Simulation summary

RuCpEt(CO)2 adsorbed on Ru(0001), with a quarter layer of O in hcp hollows (2×2), coverage 0.99 per nm², intact; vdW-DF2 (remark: at best metastable, as a reacted form is lower in r2SCAN+rVV10); length of the shortest adsorbate-to-surface C-Ru bond: 2.14 Å